First-principles data

Cu₂ZnIn₂S₅ [#8] was studied in DFT-LDA (remark: doubtful: it includes the strain energy of another functional's geometry), where its formation energy equals -0.63 eV per atom.
Within r2SCAN+rVV10, Ba2Rh2Zn [R-3m] is found to have a formation energy of -0.30 eV per atom.
TiIrPdCu [F-43m] was studied in HSE, where its formation energy equals -0.60 eV per atom.
TaVN₂ [#157] was studied in r²SCAN, where its formation energy equals -1.24 eV per atom.
Within PET-OMat-S (machine-learned potential), Na₂ZnSnSe₄ [#121] is found to have a formation energy of -0.73 eV per atom.
Within HSE, Ag₂AsPN₄ [#82] is found to have a formation energy of 0.24 eV per atom.
Within r²SCAN, SrCaCl₂Br₂ [#2] is found to have a formation energy of -2.63 eV per atom.
Within r²SCAN, AgSbTe [C2/c] is found to have a formation energy of -0.04 eV per atom.
Within r²SCAN, Y₄BNS₂ [#10] is found to have a formation energy of -1.75 eV per atom.
Be₄ZrTi [#71] was studied in PET-MAD-S 1.6 (machine-learned potential), where its formation energy equals -0.15 eV per atom.
CaRh₃GaGe [#187] was studied in HSE, where its formation energy equals -0.86 eV per atom.
Within GAM, NaCaLaBr6 [P3] (remark: doubtful: it includes the strain energy of another functional's geometry) is found to have a formation energy of -1.82 eV per atom.